Task: estimate the r2SCAN meta-GGA result for trigonal KAlMo2O8 [P-3m1].
Answer: ρ 3.42 g/cc, E_compound − E_competing phases -15 meV/atom and cohesion energy 5.64 eV per atom
Measurements on it find a density of 3.4 g/cm³ (X-ray density).

Q: What does r2SCAN meta-GGA give for Na2CeO3 [C2/c]?
A: The ρ is 4.55 g/cc, the E_compound − E_competing phases is -75 meV/atom and the cohesion energy is 5.11 eV per atom.

Task: estimate the r2SCAN meta-GGA result for orthorhombic MnFe2Ge3 [Cmmm].
Answer: ρ 7.23 g/cc, E_compound − E_competing phases 54 meV/atom, cohesion energy 4.07 eV per atom and electronic density of states at the Fermi level N(E_F) 0.43 per eV per atom

Q: What does r2SCAN meta-GGA give for monoclinic KCuTe2 [P2_1/c]?
A: The ρ is 4.48 g/cc, the E_compound − E_competing phases is 60 meV/atom and the cohesion energy is 2.85 eV per atom.

Q: What does r2SCAN meta-GGA give for CuPt-ordered GaAlAs2?
A: The ρ is 4.48 g/cc, the E_compound − E_competing phases is 3 meV/atom and the cohesion energy is 3.58 eV per atom.

Task: estimate the r2SCAN meta-GGA result for orthorhombic Mg2ZnSe2S [Cmc2_1].
Answer: ρ 3.53 g/cc, E_compound − E_competing phases 30 meV/atom and cohesion energy 3.45 eV per atom

Q: What does r2SCAN meta-GGA give for orthorhombic SrGa2S4 [Cccm]?
A: The ρ is 3.53 g/cc, the E_compound − E_competing phases is 14 meV/atom and the cohesion energy is 4.12 eV per atom.

Q: What does r2SCAN meta-GGA give for tetragonal Co5B2P [I4/mcm]?
A: The ρ is 7.89 g/cc, the E_compound − E_competing phases is 62 meV/atom, the cohesion energy is 5.18 eV per atom and the electronic density of states at the Fermi level N(E_F) is 0.47 per eV per atom.

Task: estimate the r²SCAN+rVV10 result for orthorhombic RbZnScTe3 [Cmcm].
Answer: ρ 5.05 g/cc, E_compound − E_competing phases -13 meV/atom and cohesion energy 3.55 eV per atom

Q: What does r²SCAN+rVV10 give for tetragonal Ho2Cu4As5 [I4/mmm]?
A: The ρ is 8.36 g/cc, the E_compound − E_competing phases is 17 meV/atom and the electronic density of states at the Fermi level N(E_F) is 0.26 per eV per atom.

Task: estimate the r2SCAN meta-GGA result for triclinic Cu2ZnSnTeSe3 [P1].
Answer: ρ 5.74 g/cc, E_compound − E_competing phases 24 meV/atom and cohesion energy 3.21 eV per atom

Q: What does r2SCAN meta-GGA give for orthorhombic Ca3Bi2O [Pbam]?
A: The ρ is 5.71 g/cc, the E_compound − E_competing phases is 119 meV/atom, the cohesion energy is 3.86 eV per atom and the electronic density of states at the Fermi level N(E_F) is 0.26 per eV per atom.